DFT results

Calculations on CaTi6O13 (P-1) with DFT (r2SCAN) yield a ρ of 3.47 g/cm^3, a formation energy ΔE_cp relative to the most competing phases of 124 meV per atom and a cohesive energy of 6.59 eV/atom. With DFT (r2SCAN), we obtain for Ni6GdLa2 (I41/amd) a largest site-resolved magnetic moment of 7.08 μB, a saturation magnetization of 0.58 T, a modulus of the electron spin polarization P(E_F) of 4 % and an E(lowest non-FM order) − E(FM) of 2 meV per magnetic atom. With DFT (r2SCAN), we obtain for IrCu3Ac4O12 (C2/m) a largest site-resolved magnetic moment of 0.69 μB, a saturation magnetization of 0.00 T and a modulus of the electron spin polarization P(E_F) of 0.0 %. Calculations on ZrTh2O6 (Fmm2) with hybrid DFT (HSE06) yield a formation energy per atom of -3.8 eV/atom.